DFT results

formula & space group & system & method & result & observed \\
\hline
NaLiZnSnS4 & I-4 & - & r2SCAN+rVV10 & density 3.13 g/cc; E_compound − E_competing phases 68 meV/atom; crystal binding energy relative to isolated atoms 3.50 eV per atom & - \\
(VO)2(SeO3)3 & P21/c & - & DFT (r2SCAN) & density 3.86 g/cc; E_compound − E_competing phases 0 meV/atom; crystal binding energy relative to isolated atoms 4.50 eV per atom & - \\
CoIr2 & P-6m2 & - & DFT (r2SCAN) & density 18.39 g/cc; E_compound − E_competing phases 37 meV/atom; crystal binding energy relative to isolated atoms 6.29 eV per atom; N(E_F) 0.85 per eV per atom & - \\
LaGa2 & P6/mmm & - & DFT (r2SCAN) & density 6.45 g/cc; E_compound − E_competing phases -73 meV/atom; crystal binding energy relative to isolated atoms 4.02 eV per atom; N(E_F) 0.45 per eV per atom & - \\
AcN2 & P3121 & - & DFT (r2SCAN) & density 8.79 g/cc; E_compound − E_competing phases -67 meV/atom; crystal binding energy relative to isolated atoms 5.30 eV per atom; N(E_F) 0.49 per eV per atom & - \\
Mn5O8 & C2/m & - & r2SCAN+U & density 4.89 g/cc; E_compound − E_competing phases 0 meV/atom & density 4.85 g/cm³ (monoclinic, 293 K) \\
CsIr4Ga2Ge2 & I4/mmm & - & r2SCAN+rVV10 & density 11.28 g/cc; E_compound − E_competing phases 60 meV/atom; crystal binding energy relative to isolated atoms 5.32 eV per atom; N(E_F) 0.39 per eV per atom & - \\
KMnS2 & P-1 & - & DFT (r2SCAN) & density 2.54 g/cc; E_compound − E_competing phases 8 meV/atom; crystal binding energy relative to isolated atoms 3.69 eV per atom & - \\
KTi2Mo7S18 & P-6m2 & - & DFT (r2SCAN) & density 3.34 g/cc; E_compound − E_competing phases 79 meV/atom; crystal binding energy relative to isolated atoms 4.74 eV per atom; N(E_F) 0.37 per eV per atom & - \\
Co2AlB2 & I41/amd & - & DFT (r2SCAN) & density 6.20 g/cc; E_compound − E_competing phases 86 meV/atom; crystal binding energy relative to isolated atoms 5.33 eV per atom; N(E_F) 0.39 per eV per atom & - \\
Ti4S5 & P63/mmc & - & r2SCAN+rVV10 & density 4.00 g/cc; E_compound − E_competing phases 93 meV/atom; crystal binding energy relative to isolated atoms 5.48 eV per atom; N(E_F) 0.32 per eV per atom & density 3.93 g/cm³ (X-ray density, X-ray powder diffraction) \\
PbPa2O6 & I4/mmm & - & DFT (r2SCAN) & density 10.09 g/cc; E_compound − E_competing phases 19 meV/atom; crystal binding energy relative to isolated atoms 6.92 eV per atom & - \\
MnGa3Nb11WO36 & P1 & - & DFT (r2SCAN) & density 5.51 g/cc; E_compound − E_competing phases 77 meV/atom & - \\
SbAs3O9 & Cc & - & DFT (r2SCAN) & density 4.21 g/cc; crystal binding energy relative to isolated atoms 4.04 eV per atom & - \\
Nb3Pd2Se2S4 & R3m & - & DFT (r2SCAN) & density 6.47 g/cc; E_compound − E_competing phases 100 meV/atom; crystal binding energy relative to isolated atoms 4.95 eV per atom; N(E_F) 0.62 per eV per atom & - \\
ThTe & I41md & - & r2SCAN+rVV10 & density 9.39 g/cc; E_compound − E_competing phases 64 meV/atom; crystal binding energy relative to isolated atoms 5.64 eV per atom; N(E_F) 0.27 per eV per atom & ThTe (CsCl type, Pm-3m): density 10.63 g/cm³ (X-ray density) \\
NiCuSi & P63/mmc & - & DFT (r2SCAN) & density 7.44 g/cc; E_compound − E_competing phases 51 meV/atom; crystal binding energy relative to isolated atoms 4.68 eV per atom; N(E_F) 0.23 per eV per atom & - \\
Cd2GeAs4 & Pnma & - & DFT (r2SCAN) & density 5.72 g/cc; E_compound − E_competing phases 2 meV/atom; crystal binding energy relative to isolated atoms 2.65 eV per atom & - \\
LuAl4 & Imma & - & DFT (r2SCAN) & density 5.23 g/cc; E_compound − E_competing phases 34 meV/atom; crystal binding energy relative to isolated atoms 4.06 eV per atom; N(E_F) 0.26 per eV per atom & - \\
Ni12Zn4B & Im-3m & - & DFT (r2SCAN) & density 8.82 g/cc; E_compound − E_competing phases 37 meV/atom; crystal binding energy relative to isolated atoms 4.12 eV per atom; N(E_F) 0.82 per eV per atom & - \\
La8Ni2RuCu & Pm & - & r2SCAN+rVV10 & density 7.15 g/cc; E_compound − E_competing phases 11 meV/atom; crystal binding energy relative to isolated atoms 4.74 eV per atom; N(E_F) 0.89 per eV per atom & - \\
Pt5In3 & Cmmm & - & DFT (r2SCAN) & density 16.22 g/cc; E_compound − E_competing phases 52 meV/atom; crystal binding energy relative to isolated atoms 4.96 eV per atom; N(E_F) 0.31 per eV per atom & - \\
Li2ZnF4 & Fd-3m & - & DFT (r2SCAN) & density 3.65 g/cc; E_compound − E_competing phases 24 meV/atom; crystal binding energy relative to isolated atoms 4.06 eV per atom & - \\
Sc15N17 & P4/nmm & - & r2SCAN+rVV10 & density 4.05 g/cc; E_compound − E_competing phases 22 meV/atom; crystal binding energy relative to isolated atoms 6.62 eV per atom & - \\
pyrochlore Bi2Pt2O7 & - & - & r2SCAN+rVV10 & density 10.89 g/cc; E_compound − E_competing phases 19 meV/atom; crystal binding energy relative to isolated atoms 4.42 eV per atom & - \\
Ba8Ti6O19(O2) & Pm & - & r2SCAN+U+rVV10 & density 5.89 g/cc; E_compound − E_competing phases 24 meV/atom & - \\
Ta3C2As2 & R-3m & - & DFT (r2SCAN) & density 11.89 g/cc; E_compound − E_competing phases 165 meV/atom; crystal binding energy relative to isolated atoms 6.86 eV per atom; N(E_F) 0.63 per eV per atom & - \\
Nb3Ir5 & Fmm2 & - & DFT (r2SCAN) & density 16.72 g/cc; E_compound − E_competing phases 0 meV/atom; crystal binding energy relative to isolated atoms 7.50 eV per atom; N(E_F) 0.37 per eV per atom & - \\
NaSr5GeSe5 & C2 & nonmagnetic calculation & DFT (r2SCAN) & density 4.24 g/cc; crystal binding energy relative to isolated atoms 4.18 eV per atom & - \\
Zn24S23 & Pm & no spin & DFT (r2SCAN) & density 4.17 g/cc; crystal binding energy relative to isolated atoms 3.13 eV per atom & - \\
Co24Pt5 & I-43m & - & DFT (r2SCAN) & density 11.76 g/cc; E_compound − E_competing phases 43 meV/atom; crystal binding energy relative to isolated atoms 4.93 eV per atom; N(E_F) 0.87 per eV per atom & - \\
InSbTe3 & Pnma & - & r2SCAN+rVV10 & density 6.16 g/cc; E_compound − E_competing phases 35 meV/atom; crystal binding energy relative to isolated atoms 2.83 eV per atom & - \\